Computed values

When Mg on Ga's site next to P on N's site in wurtzite GaN (P63mc) (charge 0, spin 1/2, about C3v symmetry, nucleus: Ga with 3 N at 1.92 to 1.95 Å and 1 P at 2.23 Å, 2.23 Å from the atom with the most spin, mean of 3 alike) is calculated with PBEsol on HSE06 geometries (remark: the sign means little, as η is near 1), the C_Q(⁶⁹Ga) is 9.23 MHz.
We ran r2SCAN on HSE06 geometries on lithium on the gallium site complexed with nitrogen on the oxygen site in β-Ga2O3 (C2/m, #12) (charge 0, spin 1/2, on the O site with 3 Ga at a mean 1.91 Å and the Ga site with 6 O at a mean 2.00 Å, about C1 symmetry, nucleus: Ga with 3 O at 1.80 to 1.85 Å and 1 N at 1.94 Å, 1.94 Å from the atom with the most spin) and found that its C_Q(⁶⁹Ga) is -22.2 MHz and its Voronoi spin population of the atom is -0.002 electrons.